M-phase (P21/c) HfO2 (100) film with 6 layers of metal ions and vacuum on both sides, HCl coverage of 1 per 27 Å² on each side
functional: r2SCAN+rVV10
remark: not checked against measurements
(d_1,2 − d_bulk)/d_bulk for cation planes numbered from the surface (mean over both sides of the slab): -0.1 %
(d_2,3 − d_bulk)/d_bulk for cation planes numbered from the surface (mean over both sides of the slab): -0.1 %
(d_3,4 − d_bulk)/d_bulk for cation planes numbered from the surface (mean over both sides of the slab): -0.4 %

adsorbed CH3CH2O on Mo(110) with preadsorbed F at 10.7 atoms/nm², periodic surface cell of 1.12 square nanometres
functional: rev-vdW-DF2
remark: the layer has a lower arrangement that the search missed
net adsorbate charge (Bader partitioning of the electron density): -0.49 e
adsorption-induced work function change: -0.61 eV
largest harmonic frequency of the adsorbed species: 3043 cm⁻¹